Simulation summary

Task: estimate the MACE-MPA-0 (machine-learned potential) result for Cd substituting for Ga (6-fold site) in GaAlGeO5 (Pc) (1 in 4).
Answer: substitution energy 3.21 eV